an isolated C⁰–Nb⁰ atom pair (lowest electronic state found, relative to the separated-atom limit) was studied in scalar-relativistic PBE0 (remark: not checked against measurements), where its energy relative to the separated atoms at R = 0.125 Å equals 11343.8 eV, its energy relative to the separated atoms at R = 0.15 Å equals 8189.4 eV, its energy relative to the separated atoms at R = 0.2 Å equals 4792.5 eV, its energy relative to the separated atoms at R = 0.25 Å equals 3101.8 eV, its energy relative to the separated atoms at R = 0.3 Å equals 2065.0 eV and its energy relative to the separated atoms at R = 0.35 Å equals 1410.0 eV.
an isolated pair of neutral Sr and Te atoms (lowest electronic state found, relative to the separate atoms) was studied in scalar-relativistic PBE0 (remark: not checked against measurements), where its energy relative to the separated atoms at R = 2.2 Å equals 0.483 eV, its energy relative to the separated atoms at R = 2.4 Å equals -1.705 eV and its energy relative to the separated atoms at R = 2.6 Å equals -2.612 eV.
Within scalar-relativistic CCSD(T), an isolated pair of neutral Cr and Bi atoms (lowest electronic state found, relative to the separate atoms) (remark: not checked against measurements; lacks spin-orbit coupling, which matters here) is found to have an energy relative to the separated atoms at R = 2 Å of 1.708 eV, an energy relative to the separated atoms at R = 2.2 Å of -0.364 eV and an energy relative to the separated atoms at R = 2.4 Å of -1.148 eV.
an isolated Mn⁰–Ge⁰ atom pair (lowest electronic state found, relative to the separated-atom limit) was studied in scalar-relativistic r2SCAN (remark: not checked against measurements), where its energy relative to the separated atoms at R = 2 Å equals -1.535 eV and its energy relative to the separated atoms at R = 2.2 Å equals -2.205 eV.
an isolated pair of neutral Cr and I atoms (lowest electronic state found, relative to the separate atoms) was studied in scalar-relativistic MP2 (remark: not checked against measurements), where its energy relative to the separated atoms at R = 1 Å equals 173.9 eV, its energy relative to the separated atoms at R = 1.1 Å equals 113.1 eV, its energy relative to the separated atoms at R = 1.2 Å equals 75.18 eV, its energy relative to the separated atoms at R = 1.3 Å equals 49.44 eV, its energy relative to the separated atoms at R = 1.4 Å equals 32.63 eV and its energy relative to the separated atoms at R = 1.5 Å equals 21.20 eV.
an isolated pair of neutral Mg and Cd atoms (lowest electronic state found, relative to the separate atoms) was studied in scalar-relativistic r2SCAN (remark: not checked against measurements), where its energy relative to the separated atoms at R = 0.2 Å equals 10391.2 eV, its energy relative to the separated atoms at R = 0.25 Å equals 6383.3 eV, its energy relative to the separated atoms at R = 0.3 Å equals 4208.0 eV, its energy relative to the separated atoms at R = 0.35 Å equals 2937.1 eV, its energy relative to the separated atoms at R = 0.4 Å equals 2100.0 eV and its energy relative to the separated atoms at R = 0.45 Å equals 1512.8 eV.
an isolated P⁰–S⁰ atom pair (lowest electronic state found, relative to the separated-atom limit) was studied in scalar-relativistic PBE0 (remark: not checked against measurements), where its energy relative to the separated atoms at R = 0.9 Å equals 100.4 eV, its energy relative to the separated atoms at R = 1 Å equals 66.53 eV, its energy relative to the separated atoms at R = 1.1 Å equals 41.87 eV, its energy relative to the separated atoms at R = 1.2 Å equals 24.49 eV, its energy relative to the separated atoms at R = 1.3 Å equals 12.82 eV and its energy relative to the separated atoms at R = 1.4 Å equals 5.302 eV.
Within scalar-relativistic PBE0, an isolated pair of neutral H and Ir atoms (lowest electronic state found, relative to the separate atoms) (remark: not checked against measurements; lacks spin-orbit coupling, which matters here) is found to have an energy relative to the separated atoms at R = 1 Å of 4.936 eV, an energy relative to the separated atoms at R = 1.1 Å of 1.135 eV, an energy relative to the separated atoms at R = 1.2 Å of -1.122 eV and an energy relative to the separated atoms at R = 1.3 Å of -2.400 eV.
Within scalar-relativistic PBE0, an isolated Br⁰–Sb⁰ atom pair (lowest electronic state found, relative to the separated-atom limit) (remark: not checked against measurements) is found to have an energy relative to the separated atoms at R = 0.3 Å of 10560.4 eV, an energy relative to the separated atoms at R = 0.35 Å of 7188.5 eV, an energy relative to the separated atoms at R = 0.4 Å of 5055.3 eV, an energy relative to the separated atoms at R = 0.45 Å of 3560.4 eV, an energy relative to the separated atoms at R = 0.5 Å of 2586.2 eV and an energy relative to the separated atoms at R = 0.6 Å of 1474.7 eV.
Within scalar-relativistic LDA, an isolated He⁰–F⁰ atom pair (lowest electronic state found, relative to the separated-atom limit) (remark: not checked against measurements) is found to have an energy relative to the separated atoms at R = 0.05 Å of 3831.3 eV, an energy relative to the separated atoms at R = 0.07 Å of 2469.2 eV, an energy relative to the separated atoms at R = 0.1 Å of 1500.9 eV, an energy relative to the separated atoms at R = 0.125 Å of 1072.4 eV, an energy relative to the separated atoms at R = 0.15 Å of 797.5 eV and an energy relative to the separated atoms at R = 0.2 Å of 472.2 eV.
an isolated pair of neutral Ru and Sn atoms (lowest electronic state found, relative to the separate atoms) was studied in scalar-relativistic r2SCAN (remark: not checked against measurements), where its energy relative to the separated atoms at R = 1.4 Å equals 43.39 eV, its energy relative to the separated atoms at R = 1.5 Å equals 27.48 eV, its energy relative to the separated atoms at R = 1.6 Å equals 16.99 eV, its energy relative to the separated atoms at R = 1.8 Å equals 4.738 eV, its energy relative to the separated atoms at R = 2 Å equals -0.461 eV and its energy relative to the separated atoms at R = 2.2 Å equals -2.397 eV.
an isolated He⁰–Ga⁰ atom pair (lowest electronic state found, relative to the separated-atom limit) was studied in scalar-relativistic r2SCAN (remark: not checked against measurements), where its energy relative to the separated atoms at R = 0.07 Å equals 7600.3 eV, its energy relative to the separated atoms at R = 0.1 Å equals 4461.0 eV, its energy relative to the separated atoms at R = 0.125 Å equals 3120.1 eV, its energy relative to the separated atoms at R = 0.15 Å equals 2281.3 eV, its energy relative to the separated atoms at R = 0.2 Å equals 1313.2 eV and its energy relative to the separated atoms at R = 0.25 Å equals 806.7 eV.
Within scalar-relativistic PBE0, an isolated Mn⁰–Cu⁰ atom pair (lowest electronic state found, relative to the separated-atom limit) (remark: not checked against measurements) is found to have an energy relative to the separated atoms at R = 2 Å of -0.463 eV and an energy relative to the separated atoms at R = 2.2 Å of -1.063 eV.
an isolated Ca⁰–Sc⁰ atom pair (lowest electronic state found, relative to the separated-atom limit) was studied in scalar-relativistic MP2 (remark: not checked against measurements), where its energy relative to the separated atoms at R = 0.25 Å equals 5193.1 eV, its energy relative to the separated atoms at R = 0.3 Å equals 3418.0 eV, its energy relative to the separated atoms at R = 0.35 Å equals 2342.4 eV, its energy relative to the separated atoms at R = 0.4 Å equals 1655.7 eV, its energy relative to the separated atoms at R = 0.45 Å equals 1202.0 eV and its energy relative to the separated atoms at R = 0.5 Å equals 898.1 eV.
Within scalar-relativistic MP2, an isolated Pd⁰–Os⁰ atom pair (lowest electronic state found, relative to the separated-atom limit) (remark: not checked against measurements; lacks spin-orbit coupling, which matters here; less sure, as one determinant describes the pair poorly) is found to have an energy relative to the separated atoms at R = 1.8 Å of 3.427 eV.
an isolated Kr⁰–I⁰ atom pair (lowest electronic state found, relative to the separated-atom limit) was studied in scalar-relativistic LDA (remark: not checked against measurements), where its energy relative to the separated atoms at R = 2.2 Å equals 3.148 eV, its energy relative to the separated atoms at R = 2.4 Å equals 1.298 eV, its energy relative to the separated atoms at R = 2.6 Å equals 0.401 eV, its energy relative to the separated atoms at R = 2.8 Å equals 0.003 eV, its energy relative to the separated atoms at R = 3 Å equals -0.144 eV and its energy relative to the separated atoms at R = 3.25 Å equals -0.174 eV.